Calculated properties

| Compound | Space group | Theory | Result |
|---|---|---|---|
| BaAu3Ga4 | P4/mmm | DFT-r2SCAN | Im ε_inter at ħω = 3 eV 7.6; Im ε_inter at ħω = 5 eV 4.5 |
| InGa3Bi | C2/m | DFT-r2SCAN | C11 40.6 GPa; C12 40.0 GPa; C13 22.9 GPa; C22 51.3 GPa; C23 32.7 GPa; C33 60.7 GPa |
| BaNi8As4 | I4/m | DFT-r2SCAN | Drude plasma energy ħΩ_p 2.80 eV; Fermi velocity vF (rms) 2.64 ×10⁵ m/s; ρ0λ product 18.2 ×10⁻¹⁶ Ω m²; ħω_p,min 2.79 eV; maximum plasma energy ħω_p 2.81 eV; ρλ along the most favorable axis 17.9 ×10⁻¹⁶ Ω m² |
| K2Cr(CO3)(PO4) | P2_1/m | r2SCAN+U | magnetic moment per atom 0.00 μB per atom |
| TlGeClF2 | P2_1/m | r2SCAN+rVV10 | density of states effective mass for electrons 2.9 mₑ; electron effective density of states (Nc) at room temperature 1.2e+20 cm^-3; energy difference between the first and second conduction bands 0.00 eV; hole effective mass 1.1 mₑ; hole density-of-states effective mass 1.4 mₑ; Nv at room temperature 4e+19 cm^-3 |
| SrHfPt | P4/nmm | DFT-r2SCAN | Drude plasma energy ħΩ_p 3.50 eV; Fermi velocity vF (rms) 4.15 ×10⁵ m/s; ρ0λ product 17.7 ×10⁻¹⁶ Ω m²; ħω_p,min 1.57 eV; maximum plasma energy ħω_p 4.14 eV; ρλ along the most favorable axis 12.6 ×10⁻¹⁶ Ω m² |
| Ti3NbN4 | Pm-3m | DFT-r2SCAN | C11 646 GPa; C12 134 GPa; C44 156 GPa |
| Cs2Ag2BaCl6 | C2/m | r2SCAN+rVV10 | avg. Bader vol. (Cs) 40.6 Å3; avg. Bader vol. (Ag) 23.6 Å3; avg. Bader vol. (Ba) 27.5 Å3; avg. Bader vol. (Cl) 35.1 Å3 |
| Sr3Mg2Pd4 | C2/m | DFT-r2SCAN | NN Mg–Pd separation 2.61 Å; NN Sr–Pd separation 3.09 Å |
| RbKPbO3 | C2/c | DFT-r2SCAN | EFG tensor eigenvalue Vzz for Rb 3.73 ×10²¹ V/m²; rubidium electric field gradient (EFG) asymmetry parameter 0.95; absolute value of the nuclear quadrupole coupling constant of rubidium 12.0 MHz; max. NQR freq. (Rb) 6.87 MHz; EFG tensor eigenvalue Vzz for K 2.53 ×10²¹ V/m²; potassium electric field gradient (EFG) asymmetry parameter 0.28 |
| MgPd14Cu | Amm2 | DFT-r2SCAN | absolute value of the nuclear quadrupole coupling constant of copper 14.0 MHz; max. NQR freq. (Cu) 7.02 MHz |
| ZrNiRuAl | F-43m | DFT-r2SCAN | Im ε_inter at ħω = 0.5 eV 40; Im ε_inter at ħω = 0.75 eV 38; Im ε_inter at ħω = 1 eV 18; Im ε_inter at ħω = 1.25 eV 19; Im ε_inter at ħω = 1.5 eV 19; Im ε_inter at ħω = 2 eV 15 |
| SrIrIO6 | P312 | r2SCAN shifted to the HSE06 gap + SOC | static index of refraction (electronic only) 2.31; electronic part of the relative permittivity (εel) 5.33; refractive index at 589 nm 2.93; Δn(λ → ∞) 0.542; birefringence at 589 nm 1.313; photon energy hν at the 1 per micron onset of direct absorption 2.19 eV |
| Ba2Mg6Al | C2/m | DFT-r2SCAN | Drude plasma energy ħΩ_p 3.33 eV; Fermi velocity vF (rms) 4.74 ×10⁵ m/s; ρ0λ product 22.6 ×10⁻¹⁶ Ω m²; ħω_p,min 3.23 eV; maximum plasma energy ħω_p 3.49 eV; ρλ along the most favorable axis 20.3 ×10⁻¹⁶ Ω m² |
| AgZr2TeO8 | C2/m | DFT-r2SCAN | E above hull 38 meV per atom; energy of cohesion 5.47 eV/atom; theoretical density 6.04 g/cm^3; formation enthalpy with spin-orbit coupling -2.191 eV/atom |
| LuInF6 | Fm-3m | DFT-r2SCAN | average Lu Bader charge 2.40 e; average In Bader charge 2.26 e; average F Bader charge -0.78 e |
| RuPt8 | I4/mmm | DFT-r2SCAN | CIE L* 89; a* 0.00; b* coordinate in CIELAB colour space 3; chroma (C*ab) 3 |
| Y3PdSi3 | C2/m | DFT-r2SCAN | C_abs/V of a small sphere in water (400–700 nm) 14 μm²/μm³; C_abs/V of a small sphere in water (700–1350 nm) 7.4 μm²/μm³ |
| La2FeIr3P4 | P-4m2 | DFT-r2SCAN | worst-axis ρ0λ 51.7 ×10⁻¹⁶ Ω m² |
| LaTiSb3 | Pbcm | r2SCAN+rVV10 | Drude plasma energy ħΩ_p 3.35 eV; Fermi velocity vF (rms) 5.25 ×10⁵ m/s; ρ0λ product 26.0 ×10⁻¹⁶ Ω m²; ħω_p,min 1.18 eV; maximum plasma energy ħω_p 4.07 eV; ρλ along the most favorable axis 18.4 ×10⁻¹⁶ Ω m² |
| MnFe7(PO4)8 | Pm | r2SCAN+U | average Mn Bader charge 1.94 e; average Fe Bader charge 2.03 e; average P Bader charge 3.88 e; average O Bader charge -1.47 e |
| CsTlPuO4 | Imma | DFT-r2SCAN | ΔHf -2.14 eV/atom |
| CaReN2 | P4/mmm | DFT-r2SCAN | avg. Bader vol. (Ca) 10.8 Å3; avg. Bader vol. (Re) 15.1 Å3; avg. Bader vol. (N) 11.8 Å3 |
| K5NbO4Cl2 | Amm2 | DFT-r2SCAN | EFG tensor eigenvalue Vzz for Nb -2.96 ×10²¹ V/m²; niobium electric field gradient (EFG) asymmetry parameter 0.38; absolute value of the nuclear quadrupole coupling constant of niobium 22.9 MHz; max. NQR freq. (Nb) 3.77 MHz; EFG tensor eigenvalue Vzz for Cl -3.11 ×10²¹ V/m²; chlorine electric field gradient (EFG) asymmetry parameter 0.44 |
| Fe2CoP | I-4 | DFT-HSE06 | calculated electronic band gap 0.00 eV |
| SrCuOsO5 | C2/c | DFT-r2SCAN | magnetic moment per atom 0.12 μB per atom |
| CmTlPo2 | R-3m | r2SCAN+rVV10 | E above hull 0.0 meV per atom; energy of cohesion 3.75 eV/atom; theoretical density 9.69 g/cm^3; net magnetic moment 0.00 μB per formula unit; formation enthalpy with spin-orbit coupling -0.783 eV/atom |
| C5H6O4S3 | C2/c | r2SCAN+rVV10 | occupation n_3p per S atom 3.9; band center ε_3p − E_VBM of occupied S states -2.67 eV |
| C17H14FNO3 | P21 | r2SCAN+rVV10 | hole mass 4° off the c-axis 13 mₑ; hole effective mass along b 15 mₑ |
| K2PtTe3O12 | R-3m | DFT-r2SCAN | mh* (ab plane) 4.6 mₑ; c-axis hole effective mass 1.8 mₑ |
| NaSr3RuO6 | R-3c | DFT-r2SCAN | average on-site plus induced spin moment μs per Ru 3 μ_B |
| FeRh4Ir | Pmmm | DFT-r2SCAN | bulk modulus B0 266 GPa |